Computed values

GaMg2O6Sb [R3] was studied in r²SCAN, averaged at 300 K, where its ⟨mh*⟩ equals 3.47 mₑ.
Within a calculation of effective masses (r²SCAN on HSE06's structure, without spin-orbit coupling), CaGeO3 [R-3c] is found to have a smallest principal effective mass of holes of 1.61 mₑ, a largest principal effective mass of holes of 1.95 mₑ, a separation ΔE between the top valence band and the next lower band at the hole band edge of 0.92 eV, a smallest splitting between the lowest and next conduction bands near the conduction band minimum of 3.98 eV and a closest approach in energy of the top valence band to the next lower band around the VBM of 0.52 eV.
Within r²SCAN, FKNb4O5 [P4/mmm] is found to have a ΔEf of -2.55 eV atom⁻¹.
Within self-consistent phonons (a learned potential corrected by r²SCAN+rVV10, on DFT's structure as the potential relaxed it when warm), NaPbSb [P6_3mc] (temperature: 300) is found to have a lowest temperature of dynamical stability from SCPH with an r2SCAN-corrected MLIP of 0.0 K.
CN2O2Yb2 [P-3m1] was studied in r²SCAN, where its computed direct band gap equals 0.40 eV.
Within r²SCAN+rVV10, Ba3In2P4 [C2/c] is found to have a ρ of 4.72 g/cm^3, an energy above the lowest-energy combination of other phases of -24 meV per atom and a crystal binding energy relative to isolated atoms of 3.93 eV atom⁻¹.
Within r²SCAN, B2Lu3N3Ni2 [I4/mmm] is found to have a volume of 11.3 Å³ per atom.
IrLi2MgSi [R3m] was studied in r²SCAN, where its ρ equals 6.11 g/cm^3, its crystal binding energy relative to isolated atoms equals 3.82 eV atom⁻¹ and its density of states at the Fermi level equals 0.145 per eV per atom.